Calculated properties

formation of the Mo(PF3)2⁺/PF3⁻ ion pair in electron collisions with free Mo(PF3)3 molecules by PBE0-D3(BJ)//ωB97X-D3(BJ) (remark: not checked against measurements; a ground state's spin is unsure) => 0 K thermochemical limit for the reaction 9.67 eV
clean monoclinic HfO2(-111) surface, one impact of a neutral 15 eV Ar atom, incident along the normal, aimed at a point 0.1 Å from the middle of the widest gap between the top atoms, on a line that passes 0.30 Å from O 2.0 Å below the top and 1.78 Å from Hf 1.5 Å below the top, slab at 0 K, depths below the host's highest atom, negative above it by r²SCAN molecular dynamics (remark: one trajectory, not a mean) => E_kin,slab(t = 1.3 fs) 0.00 eV, E_kin,slab(t = 8.9 fs) 0.00 eV, E_kin,slab(t = 16.6 fs) 0.01 eV, E_kin,slab(t = 24.4 fs) 0.08 eV, E_kin,slab(t = 33 fs) 0.57 eV, E_kin,slab(t = 42.1 fs) 2.38 eV
Rh (Fm-3m), free-standing 1.71 nm thick (100) film, 9 atomic layers, 300 K, current along [001] by PBEsol + non-self-consistent spin-orbit coupling on rescaled r²SCAN geometries (remark: not checked against measurements) => ballistic conductance per unit width for a Fermi level shift of -0.2 eV 39.5 G₀/nm, ballistic conductance per unit width for a Fermi level shift of -0.1 eV 38.1 G₀/nm, ballistic conductance per unit width for a Fermi level shift of +0.1 eV 40.9 G₀/nm, ballistic conductance per unit width for a Fermi level shift of +0.2 eV 40.7 G₀/nm
hydroxylated monoclinic ZrO2(-111), with 4.5 bridging OH per nm², reaction MoCl5 → MoCl4* + Cl* at a full inhibitor layer of acetic acid (bound by AcOH + OH* → C2H3O2* + H2O; 4.5 per nm²), less one molecule per cell,, 1.33 nm² cell, gas at 10 Pa by transition-state theory on rev-vdW-DF2//r²SCAN+rVV10 (remark: not checked against measurements; a higher saddle may lie on the way; an unconfirmed saddle; with estimated vibrations) => log10 of the surface reaction rate constant relative to the adsorbed state, k in s⁻¹, T = 400 °C 7.4